LDA (VWN) gives orthorhombic Cu2AuAg [Pmm2, #25] (-1% biaxial strain in the (001) plane) a density of states within about 0.2 eV of the Fermi level of 0.275 states/eV per atom and a mean Fermi velocity of 9.613 10⁵ m/s.
DFT-PBE gives tetragonal Na3NbO8 [I-42m, #121] a volume of 13.0 Å³/atom.
HSE06@PBE gives tetragonal Li2TaSbO6 [P4/m, #83] a calculated band gap of 3.32 eV.
DFT-r2SCAN gives cubic VTiSi [F-43m, #216] (remark: doubtful) a volume of 18.2 Å³/atom.
DFT-PBEsol gives cubic perovskite cesium tin iodide (-2.4% biaxial strain in the (111) plane) a mean in-plane stress, positive in tension of -0.469 GPa.
DFT-PBEsol gives monoclinic Ga4SbP3As2 [Cm, #8] (+2% biaxial strain in the (001) plane) an energy relative to the unstrained cell of 4.040 meV/atom and a mean in-plane stress, positive in tension of 1.450 GPa.
DFT-r2SCAN predicts that Zr3TiO6Se2 [Pm] (at 12 GPa) has a lattice constant a of 5.705 Å, a lattice constant b of 3.455 Å, a lattice constant c of 8.328 Å, a density of 5.826 g/cm³, a mean distance to the nearest neighbour of 2.088 Å and a shortest distance from Ti to its first shell of neighbours of 1.887 Å.
LDA (VWN) gives trigonal magnesium phosphide [P-3m1, #164] a mean electron effective mass of 0.33 m_e.